Calculated properties

Q: What does DFT-HSE06 give for a vacant O site near the interface of SiO$_{2}$ on 4H-SiC (0001) and (000-1) (3.4 Å into the amorphous SiO2 from interface 1, the Si face, (0001), of 4H-SiC against SiO2, at a site bonded to 2 Si) (remark: one site in one model; this method missed its lab check)?
A: The +2/0 CTL referenced to the 4H-SiC VBM is 0.90 eV, the depth of the +2/0 charge transition level below the conduction band edge of 4H-SiC is 2.23 eV, the thermodynamic charge-state transition energy (+2/0) measured from the valence band top of amorphous SiO$_{2}$ is 3.21 eV and the thermodynamic transition level (+2/0), energy below the conduction band minimum of amorphous SiO$_{2}$ is 4.26 eV.

Task: estimate the r2SCAN+rVV10 result for SF$_{4}$ on Si(100)(2×1) with a single OH and a single H on each dimer, the OH groups aligned on one side of the row (coverage 0.85 per nm², intact) (remark: not checked against measurements; at best metastable, as a reacted form is lower in r2SCAN+rVV10).
Answer: adsorption energy (negative if bound) -0.52 eV

Q: What does transition-state theory on r2SCAN+rVV10 give for (cyclopentadienyl)tris(dimethylamido)hafnium adsorbed on a full inhibitor layer of pivalic acid (bound by tBuCOOH + OH* → C5H9O2* + H2O; 2.8 per nm²), less one molecule per cell, on amorphous SiO2 with 4.1 OH per nm² (1.45 nm² cell) (remark: not checked against measurements; one patch of a glass that a learned potential made; the slab has a lower form; with estimated vibrations)?
A: The activation energy for molecular desorption from the Arrhenius equation at 250 °C is 0.90 eV, the lg(A/s⁻¹) for desorption of the undissociated molecule, T = 250 °C is 19.1, the log10 k$_{des}$ (k$_{des}$ in s⁻¹) for desorption of the intact molecule at 150 °C is 8.4, the log10 k$_{des}$ (k$_{des}$ in s⁻¹) for desorption of the intact molecule at 250 °C is 10.5 and the log10 k$_{des}$ (k$_{des}$ in s⁻¹) for desorption of the intact molecule at 350 °C is 11.8.

Q: What does HSE06 on r2SCAN geometries give for a Ga atom (bonded to 4 O at 1.81 to 1.91 Å) in amorphous InGaZnO$_{4}$ (defect-free, quenched sample 8) (remark: such values missed their lab check; a learned potential made the glass)?
A: The quadrupole interaction constant C_Q of the ⁷¹Ga nucleus is -20.3 MHz.